Crystal; Case; Functional; Remark; X-ray absorption cross-section σ at O K-edge peak 1 of 2 [Mb]; σ_peak (O K-edge, 2nd of 2 peaks) [Mb]
amorphous indium-gallium oxide (2:1 In:Ga); "O atom (of a hydroxyl; neighbours In at 2.26 Å (which has 6 O), In at 2.32 Å (6 O); H at 0.973 Å; 0.97 Å from the defect) at interstitial H (charge +1; as a hydroxyl; nearest metals In at 2.5 Å, Ga at 2.6 Å, In at 2.6 Å, Ga at 2.8 Å and In at 2.8 Å), broadening width 1 eV, energies corrected to reproduce the experimental peak in ZnO"; r2SCAN with half a core hole; "not checked against measurements; a learned potential made the glass"; 0.97; 1.20